Calculated properties

We ran hybrid DFT (HSE06) on MoGa3Al12Sb15P in R3m and found that its calculated E_gap is 0.51 eV.
We ran DFT (r2SCAN) on K3LiNb4O12 in P4mm and found that its calculated E_gap is 2.18 eV.
When Rh2Pt4Pd9Cs2Te30 in #162 is calculated with r2SCAN+rVV10, the calculated E_gap is 0.00 eV.
We ran r2SCANh on Zn15SrSeS15 in #31 and found that its calculated E_gap is 3.33 eV.
We ran hybrid DFT (HSE06) on YCuZr2O6 in R-3m and found that its calculated E_gap is 4.21 eV.
We ran hybrid DFT (HSE06) on BaTeSe2 in #113 and found that its calculated E_gap is 1.85 eV.
When GaZn2AgSe4 in #121 is calculated with hybrid DFT (HSE06), the calculated E_gap is 1.89 eV.
We ran r2SCANh on InBe8Mg7S16 in #3 and found that its calculated E_gap is 1.36 eV.